First-principles data

DFT-LDA run on GaAl2PAs2 [P3m1] (remark: doubtful: it includes the strain energy of another functional's geometry) finished: formation energy from the elements = -0.45 eV atom⁻¹
DFT-LDA run on ordered Si0.5Ge0.25Sn0.25 [Pmm2, orthorhombic], neutral Si vacancy defect (next to 2 Si and 2 Sn), +2% biaxial strain in the (001) plane ({001} in the parent tetragonal cell), 32-atom supercell, referenced to the pure elements finished: formation energy E_f = 2.26 eV